First-principles data

| Formula | Case | Functional | Remark | Result |
|---|---|---|---|---|
| the reaction SiH3CH3* → SiH2CH3* + H* on Si-terminated C54-TiSi2(111) precovered with 3.9 (Cp) per nm² | 1.82 nm² cell | r2SCAN+rVV10//rev-vdW-DF2 | the same calculation in rev-vdW-DF2 missed its lab check on clean surfaces' barriers; the layer has a lower arrangement that the search missed; it binds differently on the clean surface; the clean surface's cell may differ in width; the clean surface's value is doubtful | coverage-induced shift of the transition-state energy from its clean-surface value, both relative to the gas phase 0.81 eV |
| first intermediate (IM1) of the aqueous Zr(OH)3-OZr(OH)3 + HF reaction (Zr–O cleavage, ZrO2 cluster model) | 6 further explicit waters, etchant at 1 mol/L, a path on which the metal first binds the new group; at this point: with the bond whole and a new group other than water on the metal | ωB97M-V/SMD//B3LYP-D4 | - | Wiberg bond index of the Zr–O bond to the leaving group 0.90; IAO net charge q(Zr) of the central atom 1.74 e; IAO charge q(O) of the leaving atom -0.85 e; Wiberg bond order of the new Zr–F bond 0.58 |
| a-TiSi2O6 | reaction Ti-O + NH3 → Ti-NH2 + H-O of one molecule with one Ti-O bond, attack on Ti bonded to 5 O, cleaving one typical 1.93 Å bond to O that links 3 Ti, at 92° and 128° to that bond | r2SCAN on r2SCAN+rVV10 geometries | barely checked against measurements; a learned potential made the glass; other bonds change too; probably about 0.2 eV too low, to judge by coupled cluster on molecules; the search is unsure in glasses with a metal | TS energy (relative to the isolated molecule and bare glass) 1.22 eV |
| the aqueous cleavage of the Si-N bond of Si(OH)3-NHSiH3 (a cluster model of silicon nitride) by HF | 1 further explicit water, etchant at 1 mol/L, associative path | r2SCAN-D4/SMD//B3LYP-D4 | this method missed its lab check; ωB97M-V's Si-N barriers are far below those from measured etch rates | free energy of activation ΔG_act (25 °C, max. rise from reactants or any prior minimum) 55.7 kJ mol⁻¹; log10 of the per-bond transition state theory rate in s⁻¹ at 25 °C in 1 M etchant 3.0 |
| one Ga atom on free-standing monolayer 1H-WSe2 with two neighbouring empty Se columns | where it lands, in a periodic sheet of 77 atoms | HSE06+rVV10 on r2SCAN+rVV10 geometries | - | highest occupied eigenvalue aligned to the electrostatic vacuum potential on the atom's side -5.40 eV; LUMO energy relative to the vacuum level on the atom's side -4.49 eV |
| amorphous InZnO_x (In/Zn = 2/1) | In atom (bonded to 5 O; to 6 O without the defect; 2.34 Å from the defect) at an O vacancy holding two H (charge +2; as one H on metal and a hydroxyl; the missing O was bonded to 4 In; nearest metals In at 2.1 Å, In at 2.3 Å, In at 2.3 Å, In at 2.7 Å and Zn at 3.7 Å) | r2SCAN meta-GGA | not checked against measurements; a learned potential made the glass; without the cell's charged background, about 0.2 eV higher per unit of positive charge; with the core hole its sign may differ | In 1s binding energy shift without final-state effects, relative to the In average in the defect-free film 0.18 eV; initial-state In 1s core-level shift (CLS) from the same atom's binding energy in the pristine structure 0.15 eV |
| adsorbed AlH(CH3)2 on NiAl(110) (mixed Al/Ni termination, CH3 precoverage 7.5 nm⁻²) | supercell area of 0.94 nm² | optB88-vdW//rev-vdW-DF2 | the same calculation in rev-vdW-DF2 missed its lab check on clean surfaces; the layer rearranges into a lower form than its reference; an adsorbed state may be short-lived | adsorbate binding energy (negative = attractive) -1.00 eV; change in adsorption energy relative to the clean surface (positive = weaker binding) 0.73 eV |
| zinc at the coincidence-lattice interface between Ru(0001) and the N-terminated (000-1) face of wurtzite-structure AlN | 0.76 nm² of interface per solute atom, surface cell ratio 4:3, relative rotation 30°, residual AlN strain 0.5% / 0.5% | RPBE | the same calculation in r2SCAN missed its lab check; an idealized interface, with no sites tried inside the AlN; includes a transfer of charge that parted faces wouldn't have | Rice-Wang change in cleavage work per impurity atom (negative when embrittling), impurity left on the AlN side of the cleaved interface -1.71 eV |
| porous OSG (SiCOH) with CH3/Si = 2/3 (Si27C18O45H54 cell) | reaction Si-O + H2S → Si-SH + H-O of one molecule with one Si-O bond, one 1.63 Å bond chosen for a low-energy final state, first coordination shell 3 O + 1 C around the attacked Si and 2 Si around the leaving O, whose bond angle is 151° | PBE0-D3(BJ) on r2SCAN+rVV10 geometries | the same calculation in r2SCAN+rVV10 missed its lab check on reaction energies; the glass is a bond-switching model | energy of reaction from the separated gas molecule and glass, negative when energetically favored 0.08 eV |
| reaction Ir(C2H4)2(acac)* → Ir(CH3C(O)CC(CH3)O)(C2H4)2* + H* on Ir(111) precovered with 15.5 Zn per nm² | 1.61 nm² cell, acac: acetylacetonate | rev-vdW-DF2 | this method missed its lab check on clean surfaces' barriers; the barrier may be far too high, as the path may not begin at the reactant's lowest pose; it binds differently on the clean surface | coverage-induced shift of the transition-state energy from its clean-surface value, both relative to the gas phase 2.53 eV |
| a-As2Se3 | one H2O molecule, at the bottleneck in one periodic cell, closest contact 2.22 Å between H of the gas and Se of the glass, opening centred 2.18 Å from the nearest atom of the undisturbed structure | r2SCAN+rVV10 | a learned potential made the glass; a lower path may be missing | hop distance over the barrier 5.6 Å; maximum displacement of any glass atom between the initial and final states of the hop 0.5 Å; E_m of that single hop from its higher-energy site (coarser settings) 0.54 eV; barrier height of that single hop above the lower of its two minima, at coarser numerical settings 0.76 eV |
| (100)-oriented TiN with a clean surface | etch step *NH2 + *NH → *N + NH3(g) (NH3 forming from NH2 and a neighbouring NH; once the site has reacted with 3 HCl), 1.16 nm² supercell | RPBE//r2SCAN+rVV10 | not checked against measurements; a higher saddle may lie on the way; its electronic state is in doubt; the initial surface may have a lower form; the reference surface relaxed to a lower form; the saddle covers only a later part of the step | E_act 0.45 eV |